Simulation summary

According to one-shot HSE06 on r²SCAN+rVV10 orbitals and geometries, a free-standing (101) film of 6 cation layers cut from tetragonal (P42/nmc) Hf0.5Zr0.5O2 (indexed on a 3.6 × 3.6 × 5.2 Å cell, Hf and Zr in alternate planes, 1×2 cell, bare, doped with 1 Si for Hf per 90 Å² cell, dopants in the outermost cation layer at the face with the lower vacuum level before doping) (remark: the same calculation in r2SCAN+rVV10 missed its lab check) has an E_seg (vs. middle of the slab, negative = favorable) of -0.285 eV per Si.